First-principles data

r2SCAN+rVV10 gives PbZn(BO$_{3}$)$_{2}$(100) surface (P2$_{1}$/c) a depth of the valence band maximum below the vacuum level in semilocal DFT of 7.53 eV and an electron affinity (semilocal DFT) of 6.17 eV.